- N2 adsorbed on low-cristobalite SiO2(101) with a surface Si–CH3 density of 4.9 nm⁻², adsorbed without dissociation, 0.61/nm²: r2SCAN+rVV10 (remark: not checked against measurements) adsorption energy (negative if bound) -0.10 eV